{"compound": "baddeleyite-type HfO2", "system": "S-for-O substitution, charge +3, spin 1/2, on the O site with 3 Hf at a mean 2.08 Å, about C1 symmetry, nucleus: Hf with 6 O at 2.01 to 2.29 Å and 1 S at 2.49 Å, 2.49 Å from the atom with the most spin", "method": "r²SCAN on HSE06 geometries", "remark": "this charge is never the stable one; the isotropic part lacks core polarization", "isotropic ¹⁷⁷Hf hyperfine coupling a [MHz]": -11.1, "axial ¹⁷⁷Hf hyperfine coupling b (A∥ = a + 2b) [MHz]": -0.93}